First-principles data

[r²SCAN] ZrTi₅S₈ in #65, uniaxially strained by -3% along [001]: longest distance from Ti to its first shell of neighbours = 2.509 Å, mean transverse strain = 0.971 %
[GGA-PBEsol] TiTa4Mo in F-43m: volume = 18 Å³ per atom
[TM] ZrNb₃WN₅ in #44: theoretical band gap = 0.0 eV
[MGGAC] Fe4IrAl5 in P4/mmm, +1.6% biaxial strain in the (001) plane, other dimensions held: density of states within about 0.2 eV of the Fermi level = 0.662 states/eV per atom, spin polarisation near the Fermi level = -55.67 %, largest spin moment on one atom = 2.342 μB